Calculated properties

[RPBE] rhombohedral SeTa in R-3m, (0001)-oriented surface: ΔE_ads(CO) at the RPBE level = -0.013 eV